When Sr2AgMg in Amm2 is calculated with r²SCAN, the lowest q = 0 optical phonon frequency ν_opt (minus sign if imaginary) is 68.34 cm⁻¹.
When HfTiNbCu in P4mm is calculated with r²SCAN, the ρ_0λ within the basal plane is 6.554 10⁻¹⁶ Ω m² and the ρ_0 × λ (∥ c) is 12.31 10⁻¹⁶ Ω m².